First-principles data

DFT-r2SCAN predicts that Hf3Fe2Pd [P4/mmm] has a CIE L* of 75, an a* of 0.00, a b* coordinate in CIELAB colour space of 0.00 and a C*ab of 1.
DFT-r2SCAN gives Ca4Cu3Si [Pmm2] a Cu 3d orbital occupancy per atom of 9.8, an EF-referenced center of mass of the occupied Cu 3d partial DOS of -3.12 eV, a Si 3p orbital occupancy per atom of 4.1 and an EF-referenced center of mass of the occupied Si 3p partial DOS of -2.06 eV.
r2SCAN+rVV10 gives TcC4H6S4 [C2/m] a VB1–VB2 splitting of 0.02 eV.
DFT-r2SCAN gives half-Heusler MnNiAs a ⟨V_Bader⟩(Mn) of 11.6 Å3, a ⟨V_Bader⟩(Ni) of 12.7 Å3 and a ⟨V_Bader⟩(As) of 19.8 Å3.